Calculated properties

rhombohedral Na4NdHo3Te8 (sodium neodymium holmium telluride) [R-3m] | r2SCAN+rVV10 | splitting of the top two valence bands 0.00 eV
trigonal CsIn3Br8 (cesium indium bromide) [P-3m1] | r2SCAN+rVV10 | splitting of the top two valence bands 0.76 eV
monoclinic BaSe3 (barium selenide) [Pc] | r2SCAN+rVV10 | splitting of the top two valence bands 0.34 eV
Sr3In(BO3)3 [R-3] | DFT (r2SCAN) | splitting of the top two valence bands 0.00 eV
triclinic C7H9LiO9S [P-1] | r2SCAN+rVV10 | splitting of the top two valence bands 0.37 eV
trigonal Ba3HfSn2O9 (barium hafnium tin oxide) [P-3m1] | DFT (r2SCAN) | splitting of the top two valence bands 0.00 eV
rhombohedral K2Ag2MgCl6 (potassium silver magnesium chloride) [R-3m] | r2SCAN+rVV10 | splitting of the top two valence bands 0.00 eV
Cs2SrCu2Cl6 [C2/m] | r2SCAN+rVV10 | splitting of the top two valence bands 0.00 eV
triclinic GaO3PSe [P1] | DFT (r2SCAN) | splitting of the top two valence bands 1.06 eV
K2Li4SbP [Pmm2] | DFT (r2SCAN) | splitting of the top two valence bands 0.64 eV
cubic TiIrZnAl intermetallic [F-43m] | DFT (r2SCAN) | splitting of the top two valence bands 0.00 eV
12R-PbI2 [R-3m] | r2SCAN+rVV10 | splitting of the top two valence bands 0.26 eV
SrHfO3 [Pnma] | DFT (r2SCAN) | splitting of the top two valence bands 0.00 eV
orthorhombic Ba2O7Sb2 [Imma] | DFT (r2SCAN) | splitting of the top two valence bands 0.15 eV
monoclinic Tl3NdDy2Te6 (thallium neodymium dysprosium telluride) [C2/m] | r2SCAN+rVV10 | splitting of the top two valence bands 0.90 eV
KPbVO5 [C2/c] | DFT (r2SCAN) | splitting of the top two valence bands 0.03 eV
δ-CsI3Pb | r2SCAN+rVV10 | splitting of the top two valence bands 0.00 eV
NaHS3 [P21] | DFT (r2SCAN) | splitting of the top two valence bands 0.05 eV
triclinic C20H10F2N2O2 [P-1] | r2SCAN+rVV10 | splitting of the top two valence bands 0.73 eV
trigonal Cu2CoGaO4 (copper cobalt gallium oxide) [P-3m1] | r2SCAN+U | splitting of the top two valence bands 0.00 eV
tetragonal LiCd2GaS4 (lithium cadmium gallium sulfide) [I-42m] | DFT (r2SCAN) | splitting of the top two valence bands 0.00 eV
monoclinic TlAgMoO5 (thallium silver molybdenum oxide) [C2/c] | DFT (r2SCAN) | splitting of the top two valence bands 0.01 eV
triclinic C21H14ClNO [P-1] | r2SCAN+rVV10 | splitting of the top two valence bands 0.01 eV
rhombohedral CsNa2GaF6 (cesium sodium gallium fluoride) [R3] | DFT (r2SCAN) | splitting of the top two valence bands 0.00 eV
Rb2GeBr6 [Fm-3m] | r2SCAN+rVV10 | splitting of the top two valence bands 0.00 eV
monoclinic Na8SSb2 [C2/m] | r2SCAN+rVV10 | splitting of the top two valence bands 0.15 eV
orthorhombic ordered Cd0.5Zn0.5S [Pmn2_1] | DFT (r2SCAN) | splitting of the top two valence bands 0.06 eV
orthorhombic BaGaNO [Pca2_1] | DFT (r2SCAN) | splitting of the top two valence bands 0.27 eV
Li5SbS [P4/mmm] | DFT (r2SCAN) | splitting of the top two valence bands 1.36 eV
TlPbYCl6 [P-31c] | r2SCAN+rVV10 | splitting of the top two valence bands 0.02 eV
RbKNaAs [P-3m1] | r2SCAN+rVV10 | splitting of the top two valence bands 0.00 eV
tetragonal Pb2HfO6 (lead hafnium oxide) [P4_2/mnm] | DFT (r2SCAN) | splitting of the top two valence bands 0.21 eV